Relaxed structures from a DFT study of interstitial H near the interface of Al2O3 on Ge(001)

They can include metastable forms and reference structures, such as a clean host or a free molecule. Learned potentials proposed many of the starting structures, and made any amorphous part.

A periodic cell (Al52Ge96H5O90, charge +1), relaxed in r2SCAN:
243
Lattice="11.3521 0 0 0 11.3521 0 0.9681 0.4424 29.8057" pbc="T T T"
O 8.527 8.761 0.083
Ge 2.059 1.951 0.541
Ge 4.365 4.216 0.525
Ge 5.049 10.629 0.513
Ge 7.503 1.44 0.697
Ge 10.635 4.893 0.709
Ge 1.134 6.55 0.79
Ge 7.51 7.458 0.876
Ge 9.894 9.724 0.875
Ge 3.353 0.35 1.947
Ge 0.307 3.046 1.925
Ge 6 2.951 1.928
Ge 3.079 5.735 2.021
Ge 8.9 5.851 2.112
Ge 0.27 8.482 2.051
Ge 5.883 8.819 2.053
Ge 8.801 0.084 2.197
Ge 1.77 10.122 3.24
Ge 10.304 1.57 3.406
Ge 7.367 4.424 3.38
Ge 4.491 7.261 3.375
Ge 4.667 1.62 3.529
Ge 1.757 4.298 3.5
Ge 10.233 7.242 3.623
Ge 7.388 10.034 3.583
Ge 0.383 0.147 4.793
Ge 8.819 2.986 4.8
Ge 5.966 5.86 4.804
Ge 3.099 8.693 4.789
Ge 6.004 0.146 4.939
Ge 3.184 2.957 4.933
Ge 0.333 5.757 4.898
Ge 8.813 8.65 4.99
Ge 1.754 1.527 6.306
Ge 7.439 1.579 6.298
Ge 4.582 4.44 6.278
Ge 10.231 4.37 6.275
Ge 7.372 7.212 6.321
Ge 1.718 7.252 6.263
Ge 4.537 10.063 6.263
Ge 10.278 10.118 6.273
Ge 8.86 0.165 7.709
Ge 0.297 2.96 7.686
Ge 5.994 3.001 7.69
Ge 3.15 5.843 7.685
Ge 8.823 5.79 7.697
Ge 0.294 8.655 7.689
Ge 5.957 8.663 7.694
Ge 3.159 11.462 7.714
Ge 4.578 1.555 9.115
Ge 10.257 1.57 9.14
Ge 1.72 4.402 9.098
Ge 7.423 4.383 9.117
Ge 10.223 7.228 9.124
Ge 4.553 7.25 9.111
Ge 1.719 10.059 9.1
Ge 7.402 10.081 9.103
Ge 6.022 0.167 10.55
Ge 3.104 2.94 10.518
Ge 8.819 2.967 10.547
Ge 6.001 5.83 10.475
Ge 11.662 5.816 10.546
Ge 3.114 8.646 10.509
Ge 8.795 8.65 10.539
Ge 11.687 11.494 10.51
Ge 4.572 4.397 11.824
Ge 4.522 10.084 11.878
Ge 10.238 10.117 11.89
Ge 1.698 1.524 12.011
Ge 7.448 1.564 12.024
Ge 10.263 4.35 11.956
Ge 7.359 7.217 11.962
Ge 1.709 7.273 11.976
Ge 5.94 3.042 13.31
Ge 3.183 5.778 13.256
Ge 8.836 5.782 13.327
Ge 5.877 8.672 13.307
Ge 11.63 8.766 13.352
Ge 3.149 11.433 13.396
Ge 8.959 11.514 13.421
Ge 11.561 2.865 13.46
Ge 1.809 4.313 14.637
Ge 7.363 10.091 14.607
Ge 4.658 1.492 14.728
Ge 10.199 7.307 14.686
Ge 7.454 4.327 14.773
Ge 4.476 7.212 14.753
Ge 1.644 10.155 14.916
Ge 10.128 1.63 15.152
Ge 11.768 5.878 15.828
Ge 6.456 0.493 15.982
Ge 6.26 6.059 15.982
Ge 8.563 8.574 16.03
Ge 3.11 2.789 16.098
Ge 2.773 8.359 16.151
Ge 7.926 2.479 16.37
Ge 0.567 0.437 16.562
O 7.468 7.235 16.673
O 1.494 7.057 16.826
H 11.042 5.186 16.995
O 1.768 1.905 17.08
O 6.366 3.134 17.373
O 9.103 9.495 17.384
H 5.952 11.524 17.378
O 3.574 9.126 17.465
O 3.575 3.549 17.642
O 5.77 5.846 17.71
O 8.695 2.323 18.053
O 11.707 10.994 18.08
O 6.473 9.149 18.189
Al 5.238 4.222 18.386
Al 6.596 7.341 18.533
Al 1.833 3.137 18.56
Al 0.984 6.754 18.586
Al 4.779 9.171 18.68
O 1.672 5.08 18.811
Al 7.036 2.408 18.974
O 11.403 3.05 18.97
Al 8.336 9.365 18.984
O 5.758 1.282 19.23
O 1.264 8.318 19.198
O 10.743 6.204 19.332
O 8.128 7.569 19.392
Al 11.685 9.771 19.375
Al 9.859 2.214 19.52
O 5.053 7.67 19.566
O 6.604 3.952 19.728
O 4.354 4.768 19.822
O 10.051 9.16 19.839
O 4.445 10.387 19.919
Al 11.193 4.571 20.023
O 7.688 10.648 20.046
O 2.479 2.997 20.218
Al 6.005 11.289 20.216
O 8.095 1.876 20.34
Al 2.696 4.913 20.329
Al 9.773 7.429 20.323
O 10.25 0.686 20.539
O 9.76 3.729 20.673
O 1.343 10.688 20.692
Al 5.609 4.415 21.125
O 2.945 6.561 21.085
Al 3.081 10.465 21.073
Al 4.513 7.481 21.248
O 1.047 4.953 21.286
Al 8.544 11.655 21.331
Al 11.6 0.427 21.64
Al 8.396 3.111 21.593
O 5.638 6.111 21.701
O 11.157 7.374 21.729
O 8.762 6.962 21.816
Al 2.705 2.374 21.86
Al 1.385 6.603 21.925
O 3.427 0.638 22.017
O 3.501 8.979 21.991
O 6.234 11.498 21.999
O 4.559 3.282 22.053
O 6.224 8.499 22.118
O 0.946 1.879 22.32
O 7.258 4.198 22.345
Al 7.059 6.966 22.275
O 8.803 1.658 22.565
O 8.48 10.329 22.669
Al 4.881 0.59 23.065
Al 10.022 7.087 23.052
Al 6.738 9.873 23.092
O 11.233 10.874 23.145
O 2.56 3.237 23.488
O 1.708 6.692 23.593
Al 3.837 9.055 23.739
Al 4.282 3.45 23.794
O 5.089 10.37 23.889
Al 0.88 2.677 24.035
O 7.378 6.429 23.955
Al 9.724 10.232 23.967
Al 7.107 4.567 24.097
O 10.363 5.768 24.234
O 9.958 8.433 24.194
O 4.814 1.825 24.315
Al 8.85 1.812 24.274
O 10.277 2.872 24.438
O 4.419 7.602 24.406
O 5.297 4.756 24.517
Al 1.016 10.896 24.533
O 7.361 2.737 24.587
O 2.558 10.002 24.613
Al 12.113 5.9 24.716
O 7.125 9.122 24.838
O 1.3 1.213 25.041
O 8.997 11.55 25.007
O 0.863 4.216 25.18
Al 7.66 7.481 25.348
Al 9.923 4.38 25.396
Al 4.904 6.319 25.407
O 11.209 10.046 25.584
O 8.141 4.696 25.687
Al 10.713 8.236 25.947
Al 5.15 1.475 26.054
O 12.003 6.943 26.148
O 6.544 11.725 26.207
Al 7.289 3.219 26.334
Al 6.383 9.969 26.259
Al 3.203 10.141 26.322
O 3.71 0.556 26.441
O 9.03 7.629 26.437
O 6.348 6.879 26.456
Al 2.108 1.422 26.729
O 2.768 3.071 26.652
O 3.794 5.867 26.716
Al 8.368 11.666 26.749
O 5.629 2.99 26.83
O 2.679 8.498 26.945
O 8.481 2.131 26.961
Al 0.911 3.817 26.955
O 4.835 9.557 26.961
O 10.447 4.033 27.053
Al 2.151 6.784 27.246
O 1.69 10.96 27.224
O 7.869 9.942 27.348
Al 11.26 10.563 27.429
O 11.937 2.143 27.489
Al 3.498 4.313 27.601
O 9.968 11.721 27.582
O 10.713 8.895 27.664
Al 10.136 2.258 27.77
O 1.793 5.062 27.856
Al 8.983 8.676 27.959
Al 6.505 6.753 28.212
Al 3.812 8.625 28.347
O 6.134 5.224 28.883
O 7.995 7.466 28.929
O 2.633 1.341 29.013
O 2.743 7.221 28.952
O 5.361 7.901 29.012
H 5.546 10.537 28.981
Al 2.14 11.032 28.992
H 10.996 5.054 29.154
H 5.865 8.662 29.336
O 11.776 10.791 29.299
O 9.639 2.596 29.444
O 3.956 3.756 29.382
O 3.29 9.878 29.436
O 7.341 0.753 29.681

A periodic cell (Al52Ge96H5O90, net moment 1 μB), relaxed in r2SCAN:
243
Lattice="11.3521 0 0 0 11.3521 0 0.9681 0.4424 29.8057" pbc="T T T"
H 4.129 7.051 0.075
O 8.545 8.774 0.076
Ge 2.121 1.986 0.513
Ge 4.405 4.195 0.508
Ge 5.077 10.604 0.462
Ge 7.514 1.428 0.69
Ge 10.628 4.883 0.723
Ge 1.116 6.549 0.797
Ge 7.517 7.471 0.871
Ge 9.913 9.729 0.883
Ge 3.363 0.32 1.885
Ge 6.004 2.924 1.935
Ge 0.308 3.007 1.88
Ge 3.08 5.707 2.019
Ge 5.873 8.816 2.023
Ge 8.887 5.847 2.106
Ge 0.274 8.48 2.072
Ge 8.803 0.077 2.204
Ge 1.787 10.123 3.242
Ge 10.309 1.567 3.405
Ge 7.364 4.413 3.376
Ge 4.492 7.255 3.37
Ge 4.646 1.588 3.506
Ge 1.731 4.268 3.482
Ge 10.22 7.236 3.624
Ge 7.373 10.021 3.575
Ge 0.377 0.129 4.786
Ge 8.804 2.967 4.794
Ge 5.958 5.842 4.798
Ge 3.082 8.667 4.787
Ge 5.988 0.132 4.93
Ge 3.174 2.938 4.914
Ge 0.323 5.746 4.89
Ge 8.8 8.645 4.987
Ge 1.743 1.515 6.302
Ge 7.425 1.566 6.295
Ge 4.57 4.421 6.269
Ge 10.217 4.355 6.268
Ge 1.714 7.231 6.268
Ge 7.362 7.199 6.317
Ge 4.524 10.043 6.258
Ge 10.272 10.108 6.272
Ge 8.841 0.145 7.702
Ge 0.284 2.945 7.684
Ge 5.972 2.979 7.683
Ge 3.134 5.811 7.681
Ge 8.811 5.776 7.694
Ge 0.279 8.633 7.681
Ge 5.943 8.648 7.693
Ge 3.147 11.447 7.711
Ge 4.563 1.541 9.119
Ge 10.239 1.552 9.134
Ge 1.708 4.383 9.103
Ge 7.403 4.367 9.109
Ge 4.536 7.229 9.104
Ge 10.211 7.214 9.126
Ge 1.701 10.043 9.094
Ge 7.389 10.067 9.105
Ge 3.08 2.915 10.518
Ge 8.801 2.952 10.542
Ge 5.983 5.813 10.472
Ge 11.646 5.797 10.545
Ge 3.097 8.629 10.503
Ge 8.777 8.63 10.536
Ge 6.003 11.501 10.549
Ge 11.67 11.478 10.509
Ge 4.551 4.378 11.82
Ge 4.504 10.068 11.878
Ge 10.219 10.1 11.89
Ge 1.679 1.509 12.018
Ge 7.43 1.55 12.022
Ge 10.245 4.335 11.956
Ge 7.341 7.203 11.962
Ge 1.693 7.259 11.976
Ge 5.924 3.031 13.309
Ge 3.165 5.762 13.256
Ge 8.814 5.763 13.323
Ge 5.856 8.653 13.304
Ge 11.614 8.753 13.356
Ge 3.129 11.415 13.395
Ge 8.938 11.498 13.424
Ge 11.536 2.848 13.463
Ge 1.786 4.301 14.639
Ge 7.336 10.077 14.608
Ge 4.639 1.48 14.724
Ge 10.179 7.29 14.682
Ge 7.444 4.309 14.78
Ge 4.46 7.196 14.755
Ge 1.634 10.142 14.923
Ge 10.113 1.612 15.158
Ge 11.744 5.863 15.832
Ge 6.432 0.482 15.985
Ge 6.246 6.044 15.982
Ge 8.548 8.563 16.024
Ge 3.094 2.78 16.096
Ge 2.761 8.344 16.153
Ge 7.928 2.454 16.367
Ge 0.555 0.423 16.565
O 7.451 7.227 16.679
O 1.467 7.048 16.831
H 11.023 5.174 17.004
O 1.759 1.894 17.09
O 6.36 3.131 17.381
O 9.098 9.481 17.38
H 5.907 11.492 17.367
O 3.564 9.107 17.473
O 3.563 3.543 17.643
O 5.756 5.841 17.715
O 8.692 2.319 18.06
O 11.7 10.99 18.091
O 6.471 9.15 18.193
Al 5.232 4.216 18.386
Al 6.594 7.338 18.526
Al 1.833 3.133 18.561
Al 0.973 6.753 18.585
Al 4.777 9.17 18.678
O 1.664 5.08 18.817
Al 7.035 2.414 18.976
O 11.403 3.048 18.977
Al 8.331 9.365 18.98
O 5.752 1.296 19.246
O 1.257 8.313 19.21
O 10.735 6.203 19.335
O 8.123 7.569 19.393
Al 11.683 9.769 19.381
Al 9.856 2.217 19.522
O 5.054 7.672 19.568
O 6.609 3.961 19.733
O 4.353 4.768 19.824
O 10.046 9.161 19.84
O 4.446 10.39 19.917
Al 11.195 4.572 20.025
O 7.691 10.654 20.043
O 2.479 3.001 20.221
Al 6.008 11.293 20.214
O 8.093 1.882 20.346
Al 2.695 4.916 20.329
Al 9.768 7.431 20.321
O 10.251 0.693 20.546
O 9.76 3.734 20.675
O 1.346 10.693 20.696
Al 5.612 4.425 21.125
O 2.947 6.565 21.083
Al 3.085 10.474 21.073
Al 4.513 7.487 21.248
O 1.046 4.96 21.29
Al 8.541 11.664 21.334
Al 11.605 0.439 21.642
Al 8.395 3.12 21.595
O 5.639 6.121 21.704
O 11.158 7.385 21.724
O 8.764 6.972 21.819
Al 2.714 2.384 21.864
Al 1.386 6.613 21.919
O 3.436 0.648 22.015
O 3.504 8.986 21.99
O 6.245 11.508 21.997
O 4.566 3.292 22.057
O 6.232 8.512 22.118
O 0.956 1.888 22.323
O 7.263 4.215 22.347
Al 7.061 6.977 22.277
O 8.805 1.669 22.569
O 8.487 10.34 22.672
Al 4.892 0.603 23.062
Al 10.027 7.106 23.051
Al 6.746 9.881 23.097
O 11.245 10.891 23.15
O 2.57 3.249 23.489
O 1.714 6.712 23.585
Al 3.842 9.07 23.738
Al 4.291 3.463 23.8
O 5.095 10.382 23.882
Al 0.891 2.692 24.041
O 7.382 6.447 23.958
Al 9.735 10.25 23.968
Al 7.114 4.583 24.099
O 10.371 5.787 24.229
O 9.969 8.452 24.19
O 4.831 1.837 24.311
Al 8.862 1.828 24.277
O 10.288 2.889 24.43
O 4.431 7.616 24.395
O 5.304 4.774 24.519
Al 1.027 10.921 24.542
O 7.376 2.757 24.585
O 2.57 10.025 24.611
Al 12.12 5.924 24.713
O 7.133 9.138 24.84
O 9.013 11.566 25.006
O 1.313 1.235 25.052
O 0.866 4.24 25.172
Al 9.936 4.398 25.39
Al 4.915 6.343 25.409
Al 7.676 7.499 25.35
O 11.222 10.065 25.586
O 8.154 4.716 25.683
Al 10.724 8.262 25.947
Al 5.175 1.488 26.052
O 12.012 6.973 26.138
O 6.565 11.735 26.204
Al 7.312 3.237 26.335
Al 6.412 9.981 26.276
Al 3.221 10.167 26.321
O 3.732 0.575 26.437
O 9.047 7.652 26.435
O 6.36 6.906 26.459
O 2.776 3.102 26.631
O 3.797 5.901 26.709
Al 2.133 1.449 26.756
O 5.657 3 26.82
Al 8.392 11.682 26.753
O 8.507 2.147 26.946
Al 0.914 3.842 26.948
O 2.699 8.526 26.93
O 10.453 4.054 27.046
O 4.86 9.559 26.964
Al 2.15 6.824 27.249
O 1.709 10.984 27.227
O 7.906 9.962 27.338
Al 11.284 10.58 27.442
O 11.951 2.173 27.492
Al 3.485 4.354 27.584
O 9.993 11.741 27.58
O 10.736 8.912 27.664
Al 10.151 2.277 27.776
O 1.789 5.096 27.837
Al 9.007 8.698 27.973
Al 6.544 6.767 28.212
Al 3.832 8.664 28.336
O 6.26 5.238 28.927
O 8.024 7.483 28.918
H 5.595 10.511 28.933
O 2.661 1.38 28.97
O 2.692 7.283 28.954
O 5.306 7.824 28.994
Al 2.161 11.069 29.003
H 11.005 5.083 29.153
O 3.993 3.815 29.307
O 11.797 10.812 29.306
O 9.646 2.609 29.443
O 3.311 9.91 29.428
O 7.374 0.747 29.642

A periodic cell (Al52Ge96H5O90, net moment 1 μB), relaxed in r2SCAN:
243
Lattice="11.3521 0 0 0 11.3521 0 0.9681 0.4424 29.8057" pbc="T T T"
O 8.5 8.693 0.09
Ge 2.073 2.021 0.407
Ge 5.017 10.57 0.432
Ge 7.506 1.409 0.698
Ge 4.941 4.681 0.716
Ge 10.605 4.848 0.746
Ge 1.101 6.504 0.796
Ge 7.387 7.346 0.829
Ge 9.861 9.64 0.855
H 5.992 5.826 1.196
Ge 3.335 0.367 1.839
Ge 0.317 2.987 1.906
Ge 6.087 2.947 2.002
Ge 3.093 5.716 1.976
Ge 5.838 8.796 1.989
Ge 8.877 5.852 2.118
Ge 0.277 8.455 2.068
Ge 8.808 0.031 2.194
Ge 1.784 10.14 3.194
Ge 4.454 7.267 3.343
Ge 10.299 1.549 3.391
Ge 7.434 4.395 3.439
Ge 4.641 1.603 3.467
Ge 1.759 4.286 3.453
Ge 7.337 10.004 3.536
Ge 10.212 7.237 3.619
Ge 0.384 0.129 4.778
Ge 8.863 2.968 4.846
Ge 5.958 5.861 4.781
Ge 3.098 8.709 4.779
Ge 5.988 0.147 4.907
Ge 3.183 2.953 4.907
Ge 0.339 5.745 4.877
Ge 8.787 8.652 4.978
Ge 1.717 7.252 6.235
Ge 1.756 1.523 6.282
Ge 7.432 1.564 6.282
Ge 4.584 4.434 6.252
Ge 10.265 4.366 6.287
Ge 7.362 7.203 6.306
Ge 4.537 10.069 6.25
Ge 10.27 10.109 6.251
Ge 8.855 0.154 7.703
Ge 0.322 2.954 7.698
Ge 5.992 2.996 7.68
Ge 3.15 5.839 7.67
Ge 8.826 5.787 7.689
Ge 0.29 8.647 7.677
Ge 5.954 8.661 7.689
Ge 3.159 11.465 7.709
Ge 4.579 1.555 9.106
Ge 10.255 1.567 9.126
Ge 1.735 4.402 9.097
Ge 7.425 4.379 9.103
Ge 4.55 7.247 9.097
Ge 10.224 7.225 9.114
Ge 1.716 10.056 9.083
Ge 7.402 10.074 9.096
Ge 6.021 0.164 10.547
Ge 3.117 2.943 10.525
Ge 8.821 2.966 10.544
Ge 6.002 5.828 10.469
Ge 11.665 5.814 10.543
Ge 3.111 8.644 10.504
Ge 8.798 8.649 10.539
Ge 11.687 11.491 10.505
Ge 4.582 4.399 11.827
Ge 4.521 10.081 11.871
Ge 10.243 10.115 11.886
Ge 1.704 1.522 12
Ge 7.449 1.562 12.016
Ge 10.267 4.349 11.95
Ge 7.36 7.216 11.955
Ge 1.711 7.271 11.971
Ge 5.949 3.042 13.319
Ge 3.187 5.779 13.26
Ge 8.841 5.784 13.326
Ge 5.876 8.67 13.308
Ge 11.632 8.766 13.356
Ge 3.151 11.432 13.399
Ge 8.961 11.515 13.421
Ge 11.569 2.866 13.458
Ge 1.814 4.313 14.639
Ge 7.363 10.092 14.601
Ge 4.66 1.491 14.73
Ge 10.203 7.308 14.688
Ge 7.466 4.33 14.773
Ge 4.478 7.213 14.755
Ge 1.645 10.156 14.913
Ge 10.135 1.634 15.141
Ge 11.771 5.876 15.832
Ge 6.453 0.483 15.989
Ge 6.269 6.062 15.989
Ge 8.563 8.58 16.03
Ge 3.116 2.792 16.106
Ge 2.771 8.359 16.16
Ge 7.91 2.481 16.389
Ge 0.573 0.447 16.572
O 7.474 7.241 16.664
O 1.497 7.056 16.826
H 11.043 5.179 16.993
O 1.77 1.913 17.086
O 6.376 3.139 17.366
O 9.096 9.516 17.375
H 5.948 11.526 17.387
O 3.573 9.138 17.464
O 3.588 3.549 17.643
O 5.777 5.852 17.714
O 8.698 2.318 18.057
O 11.708 11.001 18.082
O 6.464 9.151 18.182
Al 5.242 4.229 18.398
Al 1.831 3.149 18.576
Al 0.992 6.753 18.595
Al 6.587 7.352 18.551
Al 4.774 9.178 18.689
O 1.688 5.083 18.799
Al 7.042 2.407 18.985
O 11.399 3.056 18.977
Al 8.347 9.372 18.985
O 5.772 1.266 19.198
O 1.265 8.329 19.181
O 10.745 6.202 19.322
O 8.135 7.577 19.375
Al 11.693 9.781 19.388
Al 9.859 2.211 19.543
O 5.048 7.678 19.572
O 6.59 3.949 19.718
O 4.356 4.776 19.824
O 10.056 9.162 19.826
O 4.444 10.396 19.923
Al 11.184 4.574 20.036
O 7.695 10.652 20.039
O 2.484 3.005 20.222
Al 6.011 11.291 20.217
Al 2.701 4.921 20.334
Al 9.781 7.432 20.321
O 8.095 1.885 20.35
O 10.251 0.687 20.549
O 9.756 3.731 20.683
O 1.346 10.697 20.693
Al 5.614 4.418 21.14
O 2.943 6.575 21.072
Al 3.084 10.476 21.089
O 1.05 4.964 21.274
Al 4.516 7.497 21.269
Al 8.526 11.655 21.356
Al 8.401 3.108 21.621
Al 11.605 0.44 21.657
O 5.644 6.121 21.688
O 11.157 7.377 21.71
O 8.765 6.967 21.795
Al 2.712 2.389 21.876
Al 1.387 6.612 21.923
O 3.44 0.651 22.009
O 3.496 8.987 21.997
O 6.26 11.53 21.984
O 4.55 3.296 22.061
O 6.235 8.508 22.096
O 0.954 1.895 22.32
O 7.242 4.202 22.328
Al 7.064 6.973 22.27
O 8.809 1.656 22.576
O 8.487 10.326 22.674
Al 10.019 7.097 23.046
Al 4.899 0.597 23.058
Al 6.749 9.854 23.116
O 11.258 10.888 23.156
O 2.561 3.247 23.499
O 1.715 6.693 23.581
Al 4.282 3.452 23.82
Al 3.829 9.062 23.758
O 7.399 6.431 23.931
O 5.095 10.368 23.85
Al 9.748 10.243 23.975
Al 0.885 2.687 24.06
Al 7.098 4.578 24.096
O 10.366 5.779 24.21
O 9.981 8.448 24.167
O 4.818 1.819 24.309
Al 8.851 1.824 24.292
O 10.278 2.883 24.422
O 4.417 7.587 24.365
O 5.29 4.771 24.512
O 7.365 2.758 24.564
O 2.568 10.016 24.636
Al 1.03 10.92 24.57
Al 12.113 5.923 24.715
O 7.123 9.108 24.831
O 9.009 11.556 24.997
O 1.302 1.235 25.07
O 0.839 4.238 25.171
Al 9.925 4.394 25.382
Al 4.861 6.328 25.43
Al 7.635 7.454 25.357
O 11.187 10.065 25.577
O 8.144 4.711 25.665
Al 10.695 8.254 25.934
Al 5.166 1.456 26.054
O 11.999 6.997 26.114
O 6.566 11.709 26.175
Al 7.293 3.237 26.33
Al 6.411 9.954 26.278
O 6.317 6.873 26.43
O 9.028 7.633 26.405
Al 3.224 10.147 26.364
O 3.707 0.575 26.459
O 2.723 3.12 26.67
O 3.731 5.88 26.716
Al 8.379 11.663 26.737
Al 2.12 1.449 26.809
O 5.656 2.955 26.802
O 8.497 2.133 26.912
Al 0.89 3.837 26.951
O 10.423 4.045 27.041
O 2.734 8.511 26.967
O 4.861 9.589 26.951
O 1.672 10.954 27.224
Al 2.116 6.838 27.254
O 7.902 9.945 27.335
Al 11.246 10.562 27.434
O 11.912 2.166 27.502
O 9.965 11.731 27.589
Al 3.402 4.369 27.678
O 10.699 8.895 27.654
Al 10.123 2.271 27.761
O 1.697 5.129 27.839
Al 8.973 8.648 27.962
Al 6.386 6.795 28.223
Al 3.886 8.601 28.421
O 6.207 5.151 28.795
O 7.991 7.423 28.876
H 5.578 10.508 28.879
O 2.582 1.322 28.952
O 2.557 7.313 28.969
O 5.263 7.778 29.04
Al 2.12 11.004 28.994
H 10.968 5.026 29.188
O 3.775 3.814 29.347
O 11.755 10.755 29.309
O 9.605 2.599 29.436
O 3.301 9.901 29.461
O 7.324 0.748 29.702
